Simulation summary

We ran r2SCAN on orthorhombic BeSiN$_2$ and found that its energy difference ΔE with respect to the Pca21 phase is -110.8 meV per atom.
We ran SOGGA on MnZnCd$_2$In$_3$ in C2/m (remark: doubtful) and found that its N(E) within ~0.2 eV of E$_F$ is 0.445 states/eV per atom.